Simulation summary

When the reaction O-Sn(NMe2)3* + O3 → O-Sn(NMe2)2(NMeCH2-OOOH)* (oxidant's insertion; following O-H* + Sn(NMe2)4 → O-Sn(NMe2)3* + HNMe2; the grafted Sn is bonded to one O of the surface) on α-cristobalite SiO2(101) with 4.9 single silanols per nm² (1.63 nm² cell) is calculated with RPBE//r2SCAN+rVV10 (remark: not checked against measurements; an electron probably moves on adsorption; the surface has already gained unpaired spins), the adsorption energy before reaction (negative if bound) is -0.07 eV.
When the etch step (*Si)2(*SiBr)SiBr + Br2(g) → (*Si)(*SiBr)SiBr2 + *SiBr (Br2 breaking the Si-Si back bond) on Si(100)-(2×1):Br with one Br on each dimer atom (simulation cell with a 1.18 nm² cross-section parallel to the surface) is calculated with r2SCAN+rVV10 (remark: not checked against measurements), the adsorption energy before reaction (negative if bound) is -0.24 eV and the reaction energy (from the separated reactants to the product) is -0.07 eV.
We ran HSE06-D3(BJ)//r2SCAN+rVV10 on the etch step (*Ge)2(*SiH)GeH + CH3(g) → (*Ge)2(*SiH)Ge• + CH4(g) (CH3• taking H) on 2×1-reconstructed Si0.5Ge0.5(100) surface, one H per dimer atom (simulation cell with a 1.22 nm² cross-section parallel to the surface) (remark: not checked against measurements; one random arrangement of the alloy) and found that its adsorption energy before reaction (negative if bound) is -0.12 eV, its reaction energy (from the separated reactants to the separated products) is -1.60 eV, its reaction energy (from the separated reactants to the adsorbed products, before desorption) is -1.78 eV and its desorption energy of the gaseous product is 0.18 eV.
We ran rev-vdW-DF2//r2SCAN+rVV10 on the reaction N-H* + Si(nPr)Cl3 → N-Si(nPr)Cl2* + HCl (first ligand exchange) on (0001) surface of β-Si3N4 covered by 6.0 NH2 and 6.0 NH per nm² (cell cross-section 1.50 nm² parallel to the surface) (remark: not checked against measurements) and found that its adsorption energy before reaction (negative if bound) is -0.47 eV and its reaction energy (from the separated reactants to the separated products, at the best site found) is -0.18 eV.
When the reaction PH3(g) → PH2* + H* (dissociative adsorption; PH2 goes to the Si atom and H to the C atom) at the two atoms of one dimer (bare Si and bare C) on clean Si(001)-(2×1) (cell cross-section 2.36 nm² parallel to the surface) is calculated with rev-vdW-DF2//r2SCAN+rVV10 (remark: not checked against measurements; the adsorbed state is at another site), the adsorption energy before reaction (negative if bound) is -1.13 eV.
When the reaction O-H* + HfCl4 → O-HfCl3* + HCl (first ligand exchange) on hydroxylated monoclinic-phase HfO2 (001), bridging OH site density 7.6 per nm² (cell cross-section 1.06 nm² parallel to the surface) is calculated with HSE06-D3(BJ)//r2SCAN+rVV10 (remark: not checked against measurements), the adsorption energy before reaction (negative if bound) is -3.06 eV, the reaction energy (from the separated reactants to the separated products) is -1.76 eV, the reaction energy (from the separated reactants to the separated products, at the best site found) is -2.28 eV, the reaction energy (from the separated reactants to the adsorbed products, before desorption) is -2.24 eV and the desorption energy of the gaseous product is 0.48 eV.
We ran RPBE//r2SCAN+rVV10 on the reaction SiH2Cl2(g) + Cl* → H* + SiHCl3(g) (exchange with a surface group; the two bonds swap partners) at a surface Ge atom on Cl-covered Ge(110) (1.36 nm² cell) (remark: not checked against measurements; includes the strain of a crowded layer) and found that its adsorption energy before reaction (negative if bound) is 0.14 eV, its reaction energy (from the separated reactants to the separated products) is -0.96 eV, its reaction energy (from the separated reactants to the adsorbed products, before desorption) is -0.80 eV and its desorption energy of the gaseous product is -0.16 eV.
When the reaction SiH4(g) → SiH3* + H* (dissociative adsorption) at the two atoms of one dimer (bare Si and bare Si) on clean silicon (001) 2×1 surface with one tin atom in the nearest like top-layer site not bonded to the site (cell cross-section 2.36 nm² parallel to the surface) is calculated with HSE06-D3(BJ)//r2SCAN+rVV10 (remark: not checked against measurements), the adsorption energy before reaction (negative if bound) is -0.48 eV and the reaction energy (from the separated reactants to the product) is -2.28 eV.